formula, symmetry, method, net magnetic moment μ [μB per atom]
NaCu4FeO8, F-43m, DFT-r2SCAN, 0.2